Computed values

Within r2SCAN meta-GGA, cubic GaS3Y4 [Pm-3m] is found to have a magnetic moment per atom of 0.00 μ_B/atom.
Within r2SCAN meta-GGA, the (01-15) surface of Be3AlTi4N7 [P3m1] is found to have a surface formation energy of 1.98 J/m².
Within r2SCAN+rVV10, Ag2SiTe3 [Cmc21] is found to have an average volume per atom of 29.9 Å³ per atom.
Within r2SCAN+rVV10, rhombohedral InS3Sb [R3m] is found to have a lowest optical phonon frequency at Γ of 50 1/cm, an ω_max(Γ) with LO–TO splitting of 295 1/cm and a mean infrared-active phonon frequency of 102 1/cm.
Within r2SCAN meta-GGA, the cubic BaNbO6PbTi(331) surface [F-43m] is found to have a surface formation energy of 1.09 J/m².
Within r2SCAN meta-GGA, AcVO4 [I41/a] is found to have a r2SCAN Boltzmann-transport lattice thermal conductivity κ_l along the best-conducting direction at 600 K of 2.34 W m-1 K-1.
3R-CuO2Sc was studied in r2SCAN meta-GGA, where its mean linear thermal expansion coefficient at 300 K within the full quasi-harmonic approximation (r2SCAN) equals 3.7 10⁻⁶/K, its percentage of the positive CTE contribution offset by negative-Grüneisen modes at 300 K (r2SCAN) equals 37 % and its r2SCAN-calculated κ_ph/CLTE at T = 300 K equals 6.14 MW/m.
Within HSE06 hybrid DFT, cubic BaO3Zr [Pm-3m] is found to have a theoretical smallest direct gap of 4.98 eV and a theoretical E_gap with SO coupling of 4.68 eV. When it is measured, the smallest direct gap is 5.3 eV (cubic perovskite, Γ-Γ) and the band gap is 5.3 eV (cubic perovskite).
cubic La2Mn2O7 [Fd-3m] was studied in r2SCAN+U, where its theoretical density equals 6.10 g/cm^3 and its decomposition energy ΔE_d (compound minus competing phases) equals 80 meV/atom.
Within r2SCAN meta-GGA, a (10-2)-oriented surface of luberoite (Pt5Se4) is found to have a vacuum work function of 5.24 eV.
the trigonal As9CaCo5FeNa2Ti3W3(10-10) surface [P31m] (non-spin-polarized) was studied in r2SCAN meta-GGA, where its surface formation energy equals 1.58 J/m².
Within r2SCAN meta-GGA, Sc2Si4O11 [C2/c] (remark: without LO-TO splitting) is found to have a maximum zone-center phonon frequency (no LO-TO splitting) of 1207 1/cm.